Calculated properties

Within r2SCAN on r2SCAN+rVV10 geometries, a C atom (in C8H10O2Ru; bonded to O and Ru, and to 3 Ru of the surface; one of 2 alike) of the adsorbed product of the step Ru(dmbd)(CO)3 → Ru(dmbd)(CO)2* + CO* (dmbd = 2,3-dimethylbutadiene) on clean Ru(0001) surface (areal coverage of 0.99 per square nanometer) (remark: the product may have lower forms) is found to have a Bader atomic charge q(C) in the electronic ground state of 0.50 e, a QTAIM charge of C in the presence of the core hole, including the hole's charge of -0.19 e, an increase in the adsorbate's Bader electron population with the core hole (an overestimate of the charge transfer) of 1.08 and a range of initial-state C 1s core-level shifts among like atoms (max − min) of 0.10 eV.
A surface C atom (bonded to 3 H, and to O of the adsorbate; 0.5 Å above the adsorbate-free surface's top heavy atom) beside reacted O2 (turned into CH3O2 (with CH3 from the slab, on Si)) on amorphous SiO2 with 4.1 Si-CH3 per nm² (coverage 0.69 per nm²) was studied in r2SCAN on r2SCAN+rVV10 geometries (remark: one small patch, and a learned potential made the glass; other products may be lower), where its Bader atomic charge q(C) in the electronic ground state equals 0.51 e and its QTAIM charge of C in the presence of the core hole, including the hole's charge equals -0.59 e.
Within r2SCAN on r2SCAN+rVV10 geometries, a C atom (bonded to 3 H and N; one of 8 alike) of intact adsorbed Zr(NMe2)4 on clean Mo(110) surface (areal coverage of 0.89 per square nanometer) is found to have a Bader atomic charge q(C) in the electronic ground state of 0.32 e, a QTAIM charge of C in the presence of the core hole, including the hole's charge of -0.82 e, an increase in the adsorbate's Bader electron population with the core hole (an overestimate of the charge transfer) of 0.60 and a range of initial-state C 1s core-level shifts among like atoms (max − min) of 0.49 eV.
A C atom (in C8H11O2Si; bonded to 3 H and O; one of 2 alike) of the adsorbed product of the step O-H* + SiPh(OMe)3 → O-SiPh(OMe)2* + MeOH on surface-hydroxylated m-HfO<sub>2</sub>(-111) (2.3 OH_t and 2.3 OH_br per nm²) (areal coverage of 0.76 per square nanometer) was studied in r2SCAN on r2SCAN+rVV10 geometries (remark: the product may have lower forms), where its Bader atomic charge q(C) in the electronic ground state equals 0.45 e, its QTAIM charge of C in the presence of the core hole, including the hole's charge equals -0.59 e, its increase in the adsorbate's Bader electron population with the core hole (an overestimate of the charge transfer) equals 0.15 and its range of initial-state C 1s core-level shifts among like atoms (max − min) equals 0.07 eV.